Calculated properties

ordered Na0.75Li0.25AgF2 (space group C2/m)
functional: r2SCAN meta-GGA
ΔE(VB1–VB2): 0.00 eV

Cs4PbMg3F12 (space group R-3m)
functional: r2SCAN meta-GGA
ΔE(VB1–VB2): 1.16 eV

Pr3Si6N11 (space group P4bm)
functional: r2SCAN meta-GGA
ΔE(VB1–VB2): 0.14 eV

KAuCl2 (space group R-3m)
functional: r²SCAN+rVV10
ΔE(VB1–VB2): 0.00 eV

Sr2AcPaO6 (space group P21/c)
functional: r2SCAN meta-GGA
ΔE(VB1–VB2): 0.00 eV

Cs3SmSb2O6 (space group P-3m1)
functional: r2SCAN meta-GGA
ΔE(VB1–VB2): 0.69 eV

C5H6N6S4 (space group P-1)
functional: r²SCAN+rVV10
ΔE(VB1–VB2): 0.06 eV

RbNaMgTe2 (space group I-4m2)
functional: r²SCAN+rVV10
ΔE(VB1–VB2): 0.18 eV